Simulation summary

formula; system; theory; remark; result
rutile stannic oxide; substitutional ruthenium on the tin site, lowest-energy configuration for each charge state; r2SCAN; not checked against measurements; Ω_rel at q = 0 -4.1 Å³
ferroelectric orthorhombic hafnia; vacant hafnium site adjacent to substitutional tungsten on the hafnium site, ground-state configuration along the migration path; r2SCAN; "a rival form or path lies close; not checked against measurements"; "V_rel (q = -2, E_F = VBM) 5.7 Å³; Ω_rel for q = -2 with E_F at the conduction-band minimum 2.1 Å³"